First-principles data

## RhSn2 (I4/mcm), (101) surface, 4.2 Å film
DFT (PBEsol) results
WF: 4.59 eV

## Zr2TiSe3Te3 (Cm), selenium-site bismuth (next to 3 Zr), 1/9 substitution
PET-MAD-S 1.6 (machine-learned potential) results
remark: doubtful: it includes the strain energy of another functional's geometry
substitution energy E_sub: 2.64 eV

## (001) Ba5Sb4 surface (Cmce), slab thickness = 4.5 Å
DFT (PBEsol) results
VBM depth below vacuum: 2.67 eV

## rhombohedral Sb2Te3 (R-3m), Cu substituting for Sb, 12.5% Cu
optB86b-vdW results
theoretical maximum bandgap in the neighbourhood of the Fermi energy: 0.416 eV
theoretical ε(lowest unoccupied) − ε(highest occupied): 0.000 eV
expt.: undoped Sb2Te3 (R-3m): band gap = 0.3 eV (300 K)

## Ga4TeSeS2 (Pm)
r²SCAN+D3(BJ) results
harmonic average of the effective mass of holes over crystal directions: 0.410 m0

## InAlTe3 (R3m), aluminum-site germanium, 1/7 substitution
r²SCAN+rVV10 results
electronic DOS in a window of about ±0.4 eV centered on the Fermi energy: 0.294 states/eV per atom

## Mg4RhAu2Ag (R-3m), (11-20) surface, 6.8 Å film
hybrid DFT (HSE06) results
theoretical bandgap: 0.00 eV

## Zr2NbBi (P4/mmm)
MACE-MPA-0 (machine-learned potential) results
GH: 38.41 GPa
E_VRH: 99.73 GPa
elastic stiffness constant C11: 146.5 GPa
elastic stiffness constant C12: 78.04 GPa
elastic stiffness constant C13: 56.18 GPa
elastic stiffness constant C33: 95.55 GPa

## 2H-molybdenum(IV) telluride (P6_3/mmc), molybdenum-site lead, 1/8 substitution
DFT (PBEsol) results
remark: doubtful: it includes the strain energy of another functional's geometry
substitution energy E_sub: 3.23 eV

## Ca2SnO4 (dicalcium stannate) (Imma), tin-site vanadium, 1/4 substitution
PBEsol+SOC results
total spin magnetic moment of the cell: 0.999 μ_B
maximum local spin moment: 0.954 μ_B
highest atom-resolved orbital moment mL in absolute value: 0.016 μ_B

## Hg2Al3GaSe4 (Cm)
DFT (PBEsol) results
remark: doubtful
mean nearest-neighbor separation: 2.685 Å

## (100) SrPd4Bi2 surface (P4_2/mnm), slab thickness = 12.3 Å
hybrid DFT (HSE06) results
theoretical bandgap: 0.00 eV

## Sr2NF (strontium nitride fluoride) (Fd-3m), (001)-oriented surface, slab thickness = 5.3 Å
SevenNet-l3i5 (machine-learned potential) results
surface energy: 0.40 J m-2

## Hf3AuGa3 (C2/m)
DFT (PBEsol) results
electronic DOS in a window of about ±0.4 eV centered on the Fermi energy: 0.537 states/eV per atom

## Y4SbBi3 (P2/c), bismuth-site arsenic (site 3 of 3), 1/12 substitution
DFT (PBEsol) results
remark: doubtful
electronic DOS in a window of about ±0.4 eV centered on the Fermi energy: 0.165 states/eV per atom

## NbCuAl2 (P4/mmm), Co substituting for Cu, 1 in 8
optB88-vdW results
remark: doubtful: it includes the strain energy of another functional's geometry
substitution energy E_sub: 0.21 eV

## BaInO3 (Pm-3m), neutral barium-on-indium antisite defect, 35 atoms per supercell
DFT (r2SCAN) results
average outward relaxation of the first-neighbor shell around the defect: 0.018 Å
max. displacement of host atoms: 0.094 Å

## MgHg2Se2S (P1)
r²SCAN+rVV10+SOC results
ΔH_mix relative to MgHg2S3 (Cm) and MgHg2Se3 (Cm): -0.448 meV atom⁻¹

## (11-20) Ti4AlC2S surface (P-6m2), slab thickness = 4.7 Å
DFT (PBEsol) results
surface energy: 2.60 J m-2

## In6P2As3Sb (P1), Se substituting for P (site 1 of 2), 1 in 4
hybrid DFT (HSE06) results
theoretical ε(lowest unoccupied) − ε(highest occupied): 0.000 eV

## TaRuSi (Pnma)
r²SCAN+SOC results
theoretical bandgap: 0.00 eV
expt.: TaRuSi (oI36, Ima2): band gap = 0 eV (a metal, no gap)

## Sc2CS (P6_3/mmc)
SevenNet-l3i5 (machine-learned potential) results
volume: 15.5 Å3/atom

## CrCdO6I (P312), neutral chromium self-interstitial, 27 atoms per supercell
DFT (PBEsol) results
remark: not the ground state
electronic DOS in a window of about ±0.4 eV centered on the Fermi energy: 0.251 states/eV per atom
spin polarization ratio near the Fermi energy: 98.76 %
total spin magnetic moment of the cell: 9 μ_B
maximum local spin moment: 2.173 μ_B

## Au4AgSn (C2/m)
DFT (r2SCAN) results
enthalpy of formation: -0.03 eV atom⁻¹

## (100) Au4GaSnSb2 surface (I4/mmm), slab thickness = 8.4 Å
DFT (r2SCAN) results
WF: 4.47 eV

## BaSi2 (P4332), Re substituting for Si, 1 in 16
DFT (r2SCAN) results
a: 6.744 Å
mean distance between the dopant and its 3 nearest neighbours: 2.386 Å
relative change in volume per atom: 0.347 %

## ScFe5Ga7 (Cm), neutral Fe vacancy (next to 3 Fe and 7 Ga), 26-atom cell
HISS results
electronic DOS in a window of about ±0.4 eV centered on the Fermi energy: 0.247 states/eV per atom
spin polarization ratio near the Fermi energy: -14.54 %
total spin magnetic moment of the cell: 23.71 μ_B
maximum local spin moment: 3.060 μ_B

## In6AlP5Sb2 (P1), neutral oxygen interstitial, 28 atoms per supercell
GW (G0W0@r²SCAN) results
theoretical maximum bandgap in the neighbourhood of the Fermi energy: 1.015 eV
theoretical ε(lowest unoccupied) − ε(highest occupied): 1.015 eV

## Hf5In (P4/mmm), neutral helium interstitial, In-rich case, periodic cell with 24 atoms
DFT (PBEsol) results
defect formation energy: 2.38 eV

## PdAu14In (Amm2), neutral Au vacancy (site 2 of 7), 32-atom cell, from the pure elements
optPBE-vdW results
remark: doubtful: it includes the strain energy of another functional's geometry
defect formation energy: 0.27 eV

## HfZrS4, neutral zirconium vacancy in a sheet, 24 atoms per supercell
MS0 results
VBM depth below vacuum: 6.66 eV

## Ru4Zn2GaGe (P4/mmm), neutral germanium vacancy, 32-site supercell, all Δμ = 0 relative to the elemental phases
r²SCAN+SOC results
remark: doubtful: it includes the strain energy of another functional's geometry
defect formation energy: 4.12 eV